Simulation summary

Al2ScYO6 (P2_1/c)
functional: GGA-PBEsol
energy of formation: -3.19 eV/atom

GaInSSe (Pm), uniaxial strain ε = +0.75% along [100]
functional: LDA
mean electron mass: 0.09 m_e

Al (I-43d)
functional: GGA-PBEsol
remark: doubtful
density of states within about 0.2 eV of the Fermi level: 0.399 states/eV per atom

hcp Au (P6_3/mmc), (11-20) plane strained biaxially by +1.6%, remaining dimensions unchanged
functional: r²SCAN
mean Fermi velocity: 13.66 10⁵ m/s

ordered InSe0.25S0.75 (P1), under biaxial strain of +1.5% in the (001) plane
functional: r²SCAN+D4
computed smallest direct gap: 1.856 eV

Cd2SSe (P4/mmm)
functional: r²SCAN
shear modulus (Hill average): 36.18 GPa
Young's modulus (Hill average): 93.63 GPa
elastic constant C11: 123.0 GPa
elastic constant C12: 54.39 GPa
elastic constant C13: 49.45 GPa
elastic constant C33: 129.7 GPa

NbLiNaSe2 (P3m1)
functional: GGA-PBE
energy of formation: -0.69 eV/atom

Pt (Fm-3m)
functional: LDA
density of states within about 0.2 eV of the Fermi level: 1.742 states/eV per atom
mean Fermi velocity: 4.422 10⁵ m/s
shear modulus (Hill average): 69.56 GPa
Young's modulus (Hill average): 193.8 GPa
elastic constant C11: 373.9 GPa
elastic constant C12: 267.4 GPa
expt.: shear modulus = 60.9 GPa (fcc, 298 K, annealed), Young's modulus = 170 GPa (fcc), C11 = 347 GPa (cubic, single crystal, 298 K), C12 = 251 GPa (cubic, single crystal, 298 K)

HfWS4 (P-6m2), under biaxial strain of -1.6% in the (0001) plane
functional: rev-vdW-DF2
strain normal to the (0001) plane: 0.559 %

VSiC2 (P3m1)
functional: GGA-PBEsol
density of states within about 0.4 eV of the Fermi level: 0.508 states/eV per atom

KNbO3 (Pm-3m)
functional: rev-vdW-DF2
remark: doubtful
hole mass (harmonic mean over directions): 1.482 m_e

ordered GaP0.5As0.5 (P3m1), pressurized to 4.5 GPa
functional: CHGNet 0.3.0 (machine-learned potential)
remark: without LO-TO splitting
top optical phonon: 282 cm-1

ordered Hf0.4Zr0.6N (I4/mmm)
functional: GGA-PBEsol
density of states within about 0.2 eV of the Fermi level: 0.315 states/eV per atom

ScGa6InN8 (P-42m)
functional: PET-MAD-S 1.6 (machine-learned potential)
shear modulus (Hill average): 87.02 GPa
Young's modulus (Hill average): 223.8 GPa
elastic constant C11: 242.6 GPa
elastic constant C12: 140.7 GPa
elastic constant C13: 140.1 GPa
elastic constant C33: 242.4 GPa

AlMn3 (I4/mmm), under biaxial strain of +2% in the (001) plane
functional: r²SCAN
net moment: 0.51 μB/atom

ordered W0.8Mo0.2 (R-3m)
functional: GGA-PBEsol
lattice constant a: 4.453 Å
lattice constant c: 13.64 Å
density: 17.68 g/cm³
mean distance to the nearest neighbour: 2.727 Å
shortest distance from W to its first shell of neighbours: 2.727 Å
longest distance from W to its first shell of neighbours: 2.732 Å

ZnSiSe3 (Cm)
functional: rVV10
remark: doubtful
hole mass (harmonic mean over directions): 0.523 m_e

TaAlO4 (C2/m)
functional: r²SCAN
shortest distance from Ta to its first shell of neighbours: 1.811 Å
longest distance from Ta to its first shell of neighbours: 2.276 Å

rutile MgF2 (P42/mnm), -1.6% biaxial strain in the (001) plane
functional: GGA-PBE
lowest optical phonon at the zone centre (negative if imaginary): 71.92 cm⁻¹
mean electronic relative permittivity: 1.978
expt.: unstrained MgF2 (rutile, P42/mnm): electronic permittivity = 1.9

AgSbSe2 (P4/mmm), +1.5% uniaxial strain along [110]
functional: PET-OMat-S (machine-learned potential)
volume: 24.2 Å³/atom

ZnMn3Te4 (P-43m)
functional: GGA-PBEsol
density of states within about 0.2 eV of the Fermi level: 0.386 states/eV per atom
spin polarisation near the Fermi level: -60.59 %
largest spin moment on one atom: 4.155 μB

Ca2Mg2OF6 (Pmmn)
functional: GGA-PBEsol
remark: doubtful
hole mass (harmonic mean over directions): 8.236 m_e

NiLiI3O9 (P-1)
functional: PBE+U
volume: 15.2 Å³/atom

GaVLi2O4 (P2/m)
functional: GGA-PBEsol
remark: doubtful: it includes the strain energy of another functional's geometry
energy of formation: -2.23 eV/atom